First-principles data

Crystal  Space group  Case  Theory  Length of the most stretched Ge–Ge bond at 0% shear strain [Å]  Length of the most stretched Ge–Ge bond at 1.4% shear strain [Å]  Length of the most stretched Ge–Ge bond at 3.5% shear strain [Å]  Length of the most stretched Ge–Ge bond at 7% shear strain [Å]  Length of the most stretched Ge–Ge bond at 10.5% shear strain [Å]  Length of the most stretched Ge–Ge bond at 14% shear strain [Å]
Ge (germanium)  No. 227  (111)[112̄] shear loading, all other σij = 0  DFT (r2SCAN)  2.460  2.464  2.470  2.478  2.488  2.496